When a neutral In vacancy in Sr2In2Bi2As [C2/m] (28-atom cell) is calculated with HSE06, the density of states within about 0.4 eV of the Fermi level is 0.278 states/eV per atom.